Computed values

According to a mean-field microkinetic model on r2SCAN+rVV10//rev-vdW-DF2 (worse than guessing on published processes), Mo thermal ALD on Mo(110) (precursor: Mo(C6H5C2H5)2, reactant: (CH3)2NNH2) (doses: 10 Pa for 2 s then 100 Pa for 10 s, with 5 s purges, PhEt: ethylbenzene) (remark: this model missed its lab check; the model has no sink for the precursor's carbon, so any that stays limits growth; saturation is unsure, as dense layers rebuild the surface; no growth of Mo, with solid C favoured; that may be false, as this functional puts deposition too far uphill) has a net Mo GPC at 200 °C of 0.00 atoms/nm², a net Mo GPC at 300 °C of 0.00 atoms/nm² and a net Mo GPC at 400 °C of 0.00 atoms/nm².